Simulation summary

formula, case, method, remark, ΔE_seg from a substitutional site in bulk RuAl (negative = attractive) [eV]
"Al-site W at the commensurate RuAl(110)/TiN(111) heterointerface, N-terminated on the TiN side", "substitution at the most compressed Al site, coverage one solute per 1.64 nm², 13 and 21 surface cells matched, relative rotation 11.3°, TiN strained 1.7% and -1.2%", r2SCAN meta-GGA, "not checked against measurements; an idealized interface, with no sites tried inside the TiN", 0.48
Si substituting for Ru at the coincidence interface of RuAl(110) with Si-terminated 3C-SiC(111), "Ru-site substitutional solute 3.2 Å off the interface plane, 1 solute per 1.64 nm², 13:20 surface-cell ratio, 16.1° in-plane rotation, SiC under 0.8% and -1.3% strain", r2SCAN meta-GGA, "not checked against measurements; an idealized interface, with no sites tried inside the SiC; the host has moments that may be an artifact", -0.32
substitutional Co at the Al site of the Σ5 (210)[001] symmetric tilt grain boundary in CsCl-type RuAl, "Al substitutional site, 2.1 Å off the boundary plane, 1 solute/1.19 nm²", r2SCAN meta-GGA, not checked against measurements, 0.01